DFT results

The reaction AcOH → OAc* + H* (by O-H scission; AcOH = acetic acid) on pristine Ru(0001) (1.01 nm² cell) was studied in rev-vdW-DF2//r2SCAN+rVV10 (remark: r2SCAN+rVV10 missed its lab check on barriers), where its activation barrier (from the adsorbed state) equals 0.41 eV and its transition-state energy (relative to the separated reactants) equals -0.51 eV. Within harmonic transition-state theory on rev-vdW-DF2, the elementary step NH(ads) + O(ads) → OH(ads) + N(ads) on Rh(111) (remark: this method missed its lab check on barriers) is found to have a log10 of the forward rate constant in s⁻¹ (200 °C, per site at unit coverages) of -2.0, a log10 of the forward rate constant in s⁻¹ (300 °C, per site at unit coverages) of 0.7, a log10 of the forward rate constant in s⁻¹ (400 °C, per site at unit coverages) of 2.6 and a log10 of the backward rate constant in s⁻¹ (300 °C, per site at unit coverages) of 3.3. the (203)[010] symmetric tilt grain boundary in C11b MoSi2 was studied in r2SCAN, where its shortest Mo-Mo distance equals 3.10 Å, its shortest Mo-Si distance equals 2.42 Å and its shortest Si-Si distance equals 2.23 Å. The reaction Ru(tmm)(CO)3 → Ru(tmm)(CO)2* + CO (Ru(tmm)(CO)3 = tricarbonyl(trimethylenemethane)ruthenium) at a full inhibitor layer of butyltrihydroxysilane (bound by Si(nBu)(OH)3 + H* → SiC4H11O2* + H2O; 2.8 per nm²) on amorphous SiO2 with 4.1 OH per nm² (1.45 nm² cell, gas at 10 Pa) was studied in transition-state theory on ωB97M-V//r2SCAN+rVV10 (remark: not checked against measurements; from a constrained structure, not a true saddle; one patch of a glass that a learned potential made; the final products' energy is unknown; the slab has a lower form; with estimated vibrations), where its log10 of the net rate per site in s⁻¹, ignoring competing reactions (150 °C) equals -28.2, its log10 of the net rate per site in s⁻¹, ignoring competing reactions (250 °C) equals -23.1 and its log10 of the net rate per site in s⁻¹, ignoring competing reactions (350 °C) equals -19.7. Au replacing C in 4H-silicon carbide (4H polytype, hexagonal (h) C site, charge +3, no free-carrier scattering, averaged over directions) was studied in r2SCAN + T-matrix and Boltzmann transport (remark: this method missed its lab check on dopants that give free carriers; the defect's scattering is probably a little low), where its lattice thermal conductivity at 300 K (1e17 defects/cm³) equals 422 W/(m K), its lattice thermal conductivity at 300 K (1e18 defects/cm³) equals 396 W/(m K), its lattice thermal conductivity at 300 K (1e19 defects/cm³) equals 309 W/(m K) and its lattice thermal conductivity at 300 K (1e20 defects/cm³) equals 129 W/(m K). the Si-terminated IrSi(011) slab with one Al atom substituted for Si in its uppermost atomic plane (axes b < a < c) was studied in RPBE on rescaled rev-vdW-DF2 geometries (remark: the same calculation in rev-vdW-DF2 missed its lab check on pure metals), where its substitution energy (Al taken from solid Al, Si returned to solid Si) equals 0.10 eV and its segregation energy (from the like site 4.5 Å deep, negative if this site is favored) equals -0.18 eV. Within LAK on r2SCAN geometries, an O atom (bonded to 3 In and 1 Ga; 2.95 Å from the defect) at an O vacancy (charge 0; the missing O was bonded to 1 In, 1 Ga and 1 Zn; nearest metals Zn at 1.3 Å, Ga at 2.0 Å, In at 2.4 Å, Ga at 3.2 Å and Ga at 3.5 Å) in a-InGaZnO4 (cooling rate 270 K/ps) (remark: such values missed their lab check; a learned potential made the glass) is found to have a quadrupole coupling C_Q of ¹⁷O of -2.03 MHz. Within CCSD(T)//ωB97X-D3(BJ), the gas-phase dissociative ionization e⁻ + CdI2 → CdI + I⁺ + 2 e⁻ (remark: not checked against measurements) is found to have a thermochemical threshold energy at 0 K of 13.09 eV. Within r2SCAN (VASP), Mg on Ga's site at the extrinsic stacking fault on (111) in GaAs (gallium arsenide) (F-43m) (charge -1) (remark: not checked against measurements; uncertain by about 0.005 eV from the potential step across the fault) is found to have a segregation energy (on the site nearest the fault plane, negative if bound, from the side of the polar fault on which the guest's energy is lower) of -0.014 eV and a segregation energy (on the lowest site near the fault, negative if bound, from the side of the polar fault on which the guest's energy is lower) of -0.024 eV. Within r2SCAN, a near-interface Ge dangling bond backed by three Ge, GeO2 on Ge(001) (1.5 Å into the Ge from interface 2) (remark: one site in one model; one charge is only metastable; the same calculation in HSE06 failed its lab check on Si and SiC) is found to have a transition level above valence band of Ge (0/-1) of -0.17 eV. CH3C(CH2)CH3* dissociation to CH3C(CH2)CH2* + H* on the TiN(100) surface exposing both N and Ti was studied in rev-vdW-DF2 (remark: not checked against measurements), where its reaction energy (each species adsorbed separately) equals 0.46 eV. the aqueous equilibrium [Ca(H2O)8]²⁺ + NO3⁻ ⇌ [Ca(NO3)(H2O)6]⁺ + 2 H2O (ligand, in any protonation state: nitrate) was studied in r2SCAN-D4/SMD//B3LYP-D4 with 12 explicit outer waters (remark: the same calculation in ωB97M-V/SMD missed its lab check; the method's mean absolute error on like measurements is 1.9 log units), where its log10 of the binding constant at 25 °C equals 3.4. dissociative ionization of gas-phase RuO2Br by electron impact to give RuO2⁺ + Br + 2e⁻ was studied in PBE0-D3(BJ)//ωB97X-D3(BJ) (remark: not checked against measurements), where its thermochemical threshold energy at 0 K equals 12.77 eV. gaseous Mo(MeCp)(CO)⁻ (triplet, anion of: carbonyl(methylcyclopentadienyl)molybdenum) was studied in ωB97M-V//ωB97X-D3(BJ) (remark: a ground state's spin is unsure), where its electronic energy of the quintet relative to the triplet equals -0.09 eV. The ligand transfer Cl* + Hhfac → hfac* + HCl, which hands hfac to a top Mg atom (originally bonded to 5 Cl) on MgCl2(10-14) (1.56 nm² cell) was studied in ωB97M-V//r2SCAN+rVV10 (remark: not checked against measurements), where its adsorption energy before reaction (negative if bound) equals -0.89 eV, its reaction energy (from the separated reactants to the separated products) equals -0.02 eV, its reaction energy (from the separated reactants to the adsorbed products, before desorption) equals -0.20 eV and its desorption energy of the gaseous product equals 0.17 eV. Within LC-ωPBE-D3(BJ)/SMD//B3LYP-D4, the hydrolysis of the Si-Si bond in SiH(SiH3)F-SiH3 (a cluster model of silicon) in aqueous solution (3 further explicit waters, in pure water, associative path) (remark: this method missed its lab check; in ωB97M-V/SMD it lies below a neighboring minimum, so is no barrier from that side) is found to have a Gibbs energy of the first transition state relative to the separated reactants (Si-O forms and 2 H transfers, 25 °C) of 59.2 kJ/mol. Within PBEsol on r2SCAN geometries, vacancy-assisted Ti migration in NiAl (nickel monoaluminide) (Pm-3m) (on Al's site, paired with a vacancy of Al) (remark: the same calculation in r2SCAN missed its lab check; an upper bound) is found to have an activation energy of diffusion at a fixed vacancy concentration of 1.87 eV. the gas-phase reaction Ti(NMe2)4(PMe3) → Ti(NMe2)4 + PMe3 was studied in ωB97M(2)//PBE0-D3(BJ) (remark: not checked against measurements), where its bond dissociation enthalpy at 298 K equals 22.1 kJ/mol. Within PBE0-D3(BJ), gaseous FeI2 is found to have a dipole moment of 0.00 D, a HOMO energy of -7.71 eV, a calculated HOMO-LUMO gap of 4.07 eV, a zero-point energy of 3.6 kJ/mol, a standard entropy at 298 K of 325 J/(mol K) and a harmonic wavenumber of the strongest infrared band of 347 cm-1. Within r2SCAN with half a core hole, an O atom (of a hydroxyl; neighbours In at 2.10 Å (which has 6 O), In at 2.20 Å (6 O), In at 2.27 Å (6 O); H at 1.037 Å; 1.04 Å from the defect) at interstitial H (charge +1; as a hydroxyl; nearest metals In at 2.5 Å, In at 2.6 Å, In at 2.8 Å, In at 2.9 Å and In at 2.9 Å) in amorphous indium gallium zinc oxide with an atomic ratio of In:Ga:Zn = 10:1:1 (remark: such values missed their lab check; a learned potential made the glass; the structure isn't a minimum in HSE06; includes a lasting rearrangement of the glass) is found to have a shift of the onset of the O K-edge absorption (relative to the same atom without the defect) of 1.17 eV and a shift of the centroid of the O K-edge absorption (relative to the same atom without the defect) of 1.17 eV. the elementary step CH2NH2* + * → CHNH2* + H* on NbSi2(10-12) with Si termination was studied in rev-vdW-DF2 (remark: the surface itself rearranges), where its C-H distance in the transition state (breaking bond) equals 1.70 Å, its magnitude of the transition state's imaginary frequency (rigid slab) equals 995 cm-1, its net Bader charge on the adsorbate in the transition state equals -1.04 e and its zero-point correction to the forward barrier equals -0.18 eV. Within r2SCAN+rVV10, a free-standing (101) film of 5 cation layers cut from tetragonal (P42/nmc) HfO2 (indexed on a 3.6 × 3.6 × 5.2 Å cell, with 4 HF taken up on each face per 45 Å² cell) (remark: not checked against measurements; it may have no barrier to the lower form; only metastable) is found to have a surface stress along the cell's 7.13 Å edge (positive if tensile) of -1.96 N/m, a surface stress perpendicular to the cell's 7.13 Å edge (positive if tensile) of -0.34 N/m and a magnitude of the shear surface stress along the cell's 7.13 Å edge of 0.29 N/m. Within r2SCAN+rVV10//rev-vdW-DF2, loss of one H atom from adsorbed CH3CH2CH2 to the surface, forming CH3CH2CH* and H*, on Al-terminated CuAl2(001) (θ phase) (remark: the same calculation in rev-vdW-DF2 missed its lab check) is found to have an activation barrier from the adsorbed reactant of 1.40 eV. Within PBEsol, substitutional Fe in Al (aluminum) (Fm-3m) (remark: it's magnetic in only some functionals) is found to have a local magnetic moment of the Fe defect atom along the cell's of 1.12 μB.